Computed values

InAlP2 (P-4m2) with Cd on 6.25% of the Al sites (6.8×10²⁰ cm⁻³), ordered alloy, periodic array of neutral dopants, at the undoped r2SCAN lattice, no spin-orbit coupling | LAK on r2SCAN geometries (remark: not checked against measurements) | Bloch character of the unfolded band at the Fermi energy: 69 % | fraction of the band's weight on cadmium at the Fermi surface: 4.8 % | replaced-atom character of the undoped band at the Fermi surface: 0.4 %
As-substituted ZnSe (F-43m, 3.12% As occupancy on the Se site, 6.9×10²⁰ cm⁻³), without spin-orbit coupling, periodic arrangement of neutral dopant atoms, undoped bulk r2SCAN cell dimensions | TASK on r2SCAN geometries (remark: not checked against measurements) | Bloch character of the unfolded band at the Fermi energy: 61 % | fraction of the band's weight on arsenic at the Fermi surface: 17 % | replaced-atom character of the undoped band at the Fermi surface: 2.4 %